Calculated properties

According to HSE06, a neutral Sb-on-As antisite (site 2 of 6) in Ga3AlAs3Sb (R3m) (48-atom cell, from the pure elements) (remark: doubtful: it includes the strain energy of another functional's geometry) has a formation energy of 0.5 eV.
According to LDA, the neutral point defect V_{Ga} (site 3 of 3) in InGa₂AlAs₄ (Pmm2, no. 25) (32-atom host supercell, chemical potentials taken from the elemental phases) (remark: doubtful: it includes the strain energy of another functional's geometry) has a formation energy of 3.5 eV.
According to LDA, the neutral point defect As_{Sn} in SnSi₂As₄ (P4̄2m, no. 111) (28-atom host supercell, chemical potentials taken from the elemental phases) (remark: doubtful: it includes the strain energy of another functional's geometry) has a formation energy of 0.7 eV.
According to r2SCAN+D3(BJ), a neutral Zr vacancy in Zr3TaTe8 (R-3m) (24-atom cell, from the pure elements) has a formation energy of 4.8 eV.
At the r²SCAN level, the neutral point defect V_{Zn} in Ni₄Zn (R3̄m, no. 166) (35-atom cell, Ni-rich growth conditions) (remark: doubtful) shows a formation energy of 0.6 eV.
At the vdW-DF-cx level, the neutral point defect Oᵢ in Au₂CuIn₂Sn (R3m, no. 160) (24-atom host supercell, chemical potentials taken from the elemental phases) (remark: doubtful: it includes the strain energy of another functional's geometry) shows a formation energy of -1.2 eV.
At the r2SCAN+D3(BJ) level, the neutral point defect V_{Zn} in ZnP₂O₄H₄ (Pmma, no. 51) (44-atom host supercell, chemical potentials taken from the elemental phases) shows a formation energy of 7.3 eV.
According to OFR2, a neutral Nb-on-Ga antisite in TiNbGaC (P-3m1) (32-atom cell, from the pure elements) (remark: doubtful: it includes the strain energy of another functional's geometry) has a formation energy of 1.8 eV.
According to r²SCAN, a neutral Ca-on-Ti antisite in CaTiO3 (R-3) (40-atom cell, from the pure elements) has a formation energy of 6.8 eV.
At the HSE06 level, a neutral Hf-on-Al antisite in Ti2Al2Hf2C5 (R-3m) (33-atom cell, from the pure elements) (remark: doubtful: it includes the strain energy of another functional's geometry) shows a formation energy of 0.6 eV.
According to LDA, a neutral P-on-N antisite in GaAlNP (P3m1) (36-atom cell, from the pure elements) (remark: doubtful: it includes the strain energy of another functional's geometry) has a formation energy of 0.5 eV.
According to PET-OMat-S (machine-learned potential), the neutral point defect V_{P} (next to 4 In) in In₃GaP₃As (P3m1, no. 156) (32-atom host supercell, chemical potentials taken from the elemental phases) has a formation energy of 2.0 eV.
According to SevenNet-l3i5 (machine-learned potential), the neutral point defect Pt_{Ir} in Zr₂IrPt₃Si₄ (P4̄m2, no. 115) (40-atom host supercell, chemical potentials taken from the elemental phases) has a formation energy of 0.0 eV.
According to r²SCAN, the neutral point defect V_{In} (12-fold site) in CaMnIn₅ (P4/mmm, no. 123) (28-atom host supercell, chemical potentials taken from the elemental phases) has a formation energy of 0.8 eV.
According to GGA-PBEsol, the neutral point defect V_{Rb} in Rb₂AgBr₃Cl (Amm2, no. 38) (28-atom host supercell, chemical potentials taken from the elemental phases) has a formation energy of 3.8 eV.
At the GGA-PBEsol level, the neutral point defect V_{Ir} (site 2 of 3) in La₂Ir₄CuSi₃ (P4̄m2, no. 115) (30-atom host supercell, chemical potentials taken from the elemental phases) shows a formation energy of 2.6 eV.
According to TM, the neutral point defect V_{Rh} in Mg₄RhPd₂Ag (R3̄m, no. 166) (32-atom host supercell, chemical potentials taken from the elemental phases) has a formation energy of 1.1 eV.
At the BEEF-vdW level, a neutral Si vacancy (site 6 of 6) in SnSi6 (C2/m) (42-atom cell, Sn-rich) (remark: doubtful: it includes the strain energy of another functional's geometry) shows a formation energy of 1.8 eV.
According to LDA, the neutral point defect V_{Sb} in a sheet of SbSe₂ (48-atom cell, Se-rich growth conditions) (remark: doubtful: it includes the strain energy of another functional's geometry) has a formation energy of 2.4 eV.
At the r2SCAN+rVV10 level, the neutral point defect V_{Te} (site 7 of 7) in W₄STe₇ (P3m1, no. 156) (36-atom host supercell, chemical potentials taken from the elemental phases) shows a formation energy of 2.7 eV.
At the SevenNet-0 (machine-learned potential) level, the neutral point defect Irᵢ in Ba₂Ir₃O₈ (C2/m, no. 12) (26-atom host supercell, chemical potentials taken from the elemental phases) shows a formation energy of 3.5 eV.
According to PET-OMat-S (machine-learned potential), the neutral point defect Ga_{Sn} in Ti₆GaSn₂ (P31m, no. 157) (27-atom host supercell, chemical potentials taken from the elemental phases) has a formation energy of 0.1 eV.
According to PET-OMat-S (machine-learned potential), the neutral point defect Ga_{Ru} in SrRuIrGa₂ (I4̄m2, no. 119) (25-atom host supercell, chemical potentials taken from the elemental phases) has a formation energy of -0.5 eV.
At the HSE06 level, a neutral B interstitial in Ca2Pt3AuGe4 (P-4m2) (30-atom cell, from the pure elements) (remark: doubtful: it includes the strain energy of another functional's geometry) shows a formation energy of 2.4 eV.